DFT results

crystal  space group  case  theory  remark  net spin magnetic moment per cell [μB]  largest on-site spin moment [μB]
Al2N4ScY  R3m  Pb substituting for Y, 1 out of 4  r2SCAN meta-GGA  -  0.969  0.148
CsK4CuO2Se  P4/mmm  As substituting for O, 1 in 8  r2SCAN meta-GGA  -  1  0.221
BaBrHO  Pnma  Te substituting for Br, 1 out of 8  GGA-PBEsol  -  1  0.499
rubidium iodate  Pmn2_1  P substituting for O (2-fold site), 1 out of 24  PBEsol+D3  -  1  0.749
vysotskite (palladium sulfide)  P4_2/m  Mo substituting for Pd (site 3 of 3), 1 out of 16  r2SCAN meta-GGA  -  3.926  2.437
Br4HgNa2  Cmmm  neutral Hg monovacancy, simulation box of 28 atoms  GGA-PBEsol  -  2  0.172
zinc-blende boron phosphide  F-43m  Cu substituting for B, 1 out of 27  r2SCAN meta-GGA  doubtful  0.296  0.050
Sr3CoIrO6  R-3c  Fe substituting for Ir, 1 in 4  HSE12  -  17  3.112